DFT results

Calculations on Ga8Te3SeS4 [P1] with PBE0-1/3 yield a calculated max. energy gap near E_F of 2.494 eV and a calculated energy of the lowest unoccupied state relative to the highest occupied state of 2.494 eV.
With HSE06, we obtain for a neutral Sn-on-Si antisite (site 3 of 6) in Si3Ge2Sn [Pm] (24-atom cell) a calculated max. energy gap near E_F of 0.572 eV and a calculated energy of the lowest unoccupied state relative to the highest occupied state of 0.572 eV.
With HSE06, we obtain for H_O (site 3 of 4) in NbVO5 [No. 62] (1 of 20 replaced) (remark: doubtful: a hybrid seldom loses a moment, so this one has probably kept a false state from its start) a calculated max. energy gap near E_F of 3.213 eV, a calculated energy of the lowest unoccupied state relative to the highest occupied state of 0.000 eV, a total spin moment per cell of 0.000 Bohr magnetons and a max. atomic spin moment m_s of 0.003 Bohr magnetons.
Calculations on Sn substituting for Ta (site 2 of 2) in Ta3N5 [Cmcm] (16.7% Sn) with LDA yield a calculated max. energy gap near E_F of 1.405 eV and a calculated energy of the lowest unoccupied state relative to the highest occupied state of 0.000 eV.